Calculated properties

compound; space group; system; theory; result
Sr₃Nb₂As₄; P2₁/c; -; r2SCAN; "ρ_calc 5.11 g/cc; decomposition energy (negative if stable) 60 meV atom⁻¹; crystal binding energy relative to isolated atoms 4.35 eV per atom"
NbInSn; Fddd; -; r2SCAN; atomic volume 23.2 Å3/atom
Cs₂LaF₅; Pnma; anion: F, per: gas, start: crystal; r2SCAN; energy required to liberate HF by reaction with water vapour 0.95 eV per HF
MoMn₂B₄; Immm; (150)-oriented surface; r2SCAN; surface energy 2.25 J m⁻²